- Zr/1H-NbS2 free-standing monolayer with one S2 double vacancy, both S atoms of a column removed (one Zr atom): rev-vdW-DF2 (remark: not checked against measurements) through-sheet diffusion barrier from where the atom lands 1.79 eV
- gas-phase reaction GeH3(OEt) → GeH4 + MeCHO: ωB97M(2)//PBE0-D3(BJ) (remark: not checked against measurements) single-step enthalpy barrier at 298 K 272.4 kJ mol⁻¹
- reaction tmm* → CH2C(CH)CH2* + H* on Mo(111), tmm: trimethylenemethane: harmonic transition-state theory on optB88-vdW//rev-vdW-DF2 (remark: the same calculation in rev-vdW-DF2 missed its lab check on barriers) decadic logarithm of the forward rate coefficient in s⁻¹ at 200 °C 4.1, decadic logarithm of the forward rate coefficient in s⁻¹ at 300 °C 5.7, decadic logarithm of the forward rate coefficient in s⁻¹ at 400 °C 6.7, log10 of the backward rate constant in site⁻¹ s⁻¹ at 300 °C and unit coverages 5.5
- Nd/F co-substituted rutile TiO2 (1 Ti-site Nd and 1 O-site F per 8 f.u.), minimum-energy configuration among those examined, no residual stress, sp. gr. P1, rutile parent-cell axes (a ≤ b): r2SCAN+rVV10 (remark: not checked against measurements; the rutile cell is partly reconstructed) a 4.875 angstrom, unit-cell dimension b 4.897 angstrom, unit cell parameter c 2.989 angstrom, formula-unit volume 35.32 Å^3, maximum deviation from 90° of the angles between lattice vectors 8.1 °
- gas-phase reaction TiCl4 + Si(CH3)(OSiH3)3 → Ti(CH3)Cl3 + SiCl(OSiH3)3, second reactant: a molecular model of a methyl; surface modeled: a low-k organosilicate: ωB97X-D3(BJ) length of the first reactant's titanium–chlorine bond undergoing reaction 2.16 angstrom, Mayer bond index for the Ti-Cl bond that reacts in the first reactant 1.20, Hirshfeld charge of Ti in the first reactant 0.42 e, Si–C bond length (reacting bond, second reactant) 1.84 angstrom, Mayer bond order in reactant 2 of the Si–C bond involved in the reaction 1.22, Si Hirshfeld charge (reaction site, second reactant) 0.57 e
- metathesis reaction NbI5 + AlH(CH3)2 → NbHI4 + Al(CH3)2I in the gas phase: r2SCAN-D4//ωB97X-D3(BJ) (remark: not checked against measurements) H(TS) − ΣH(isolated starting reactants) at 298 K for step 2 of 2 on the singlet path -109.7 kJ mol⁻¹
- transition state of the gas-phase protolysis Pt(CH3)2(cod) + CH3OH → Pt(CH3O)(CH3)(cod) + CH4, singlet path; cod: 1,5-cyclooctadiene: ωB97X-D3(BJ) d(Pt–C) of the breaking bond 2.41 angstrom, Mayer bond index of the breaking Pt···C bond 0.48, d(H–O) of the breaking bond 1.24 angstrom, Mayer bond index of the breaking H···O bond 0.41, distance between the Pt and O atoms of the bond being made 2.27 angstrom, Mayer bond order of the forming Pt-O bond 0.29
- tetragonal P42/nmc HfO2 with Al and Nb substituting 6.25% and 6.25% of the cations, respectively, film constrained in plane to the (001) net of the polar phase, biaxially strained by +2%, own lowest-energy orientation, alloy modeled by one Hf28Al2Nb2O64 SQS: r2SCAN+rVV10 (remark: the tetragonal cell is distorted, and is tetragonal only on average) ρ 9.573 g/cm^3, effective polar vibrational mode frequency 282 cm^-1
- clean 2×1-reconstructed Si(001), reaction SnCl2(g) → SnCl2* (addition to dangling bonds; the Sn atom bridges the two sites) at neighbouring atoms of two dimers in one row (bare Si and bare Si), periodic cell with a 2.36 nm² cross section: r2SCAN+rVV10 (remark: other bonds change too) zero-point correction to the reaction energy (from the separated reactants to the product) 0.04 eV
- InGaZnO4 (amorphous, low density, 5.53 g/cm³), In atom (bonded to 5 O; to 6 O without the defect; 3.89 Å from the defect) at an O vacancy holding two H (charge 0; as two H on metals; the missing O was bonded to 1 In, 1 Ga and 1 Zn; nearest metals Zn at 2.6 Å, In at 2.6 Å, Ga at 2.7 Å, Zn at 2.9 Å and Zn at 3.2 Å): LAK on r2SCAN geometries (remark: such values missed their lab check, which had only other elements; a learned potential made the glass) ¹¹⁵In nuclear quadrupole coupling constant (C_Q) 341 MHz
- a single Mo adatom on Ru(0001) with Mn in a quarter of its top layer: r2SCAN+rVV10 (remark: this method missed its lab check on metal adatoms; the added element's arrangement is assumed) E_ads (vs. isolated atom, negative = bound) -5.172 eV
- interstitial O near the interface of Si4O5N2 on Si(001), 5.0 Å into the amorphous Si4O5N2 from interface 2, bonded to 1 N + 1 Si at charge 0, bonded to 2 Si at charge -2: hybrid DFT (HSE06) (remark: one site in one model; its depth differs with its charge) total spin moment in charge state -2 0.00 μ_B, d(O–Si), shortest bond of the O atom, q = -2 1.657 angstrom, IAO atomic charge of O for the defect in charge state -2 -0.95 e
- a free-standing (101) film of 8 cation layers cut from polar orthorhombic (Pca21) HfO2, polar axis c, with 1 HCl taken up on each face per 36 Å² cell: one-shot HSE06 on r2SCAN+rVV10 orbitals and geometries (remark: not checked against measurements; includes the effect of the field from its faces' net charge; it may have no barrier to the lower form; only metastable) slab energy in excess of the bulk crystal and free HCl at 0 K, divided by the total area of both surfaces 0.740 J/m2, relative energy ΔE taking the bulk m-phase (P21/c) and isolated HCl at 0 K as zero 282.1 meV per cation, average adsorption energy E_ads per HCl molecule, referenced to the clean slab (negative if favourable) -2.705 eV
- adsorbed PF3 on Si-terminated PtSi(011), with lattice axes ordered b < a < c, simulation cell of 1.58 nm² in the surface plane: rev-vdW-DF2 (remark: not checked against measurements) mean adsorption energy per adsorbate at 0.6 per nm² (negative values mean binding) -0.45 eV, mean adsorption energy per adsorbate at 5.1 per nm² (negative values mean binding) -0.55 eV
- F⁻ + CHCl⁺ ion-pair channel of gas-phase CHFCl under electron impact: PBE0-D3(BJ)//ωB97X-D3(BJ) (remark: not checked against measurements) Eth (thermochemical, 0 K) 10.82 eV
- gas-phase reaction Si(NHEt)(OMe)3 → Si(NH2)(OMe)3 + C2H4: r2SCAN-D4//PBE0-D3(BJ) (remark: not checked against measurements) 298 K reaction enthalpy 71.5 kJ mol⁻¹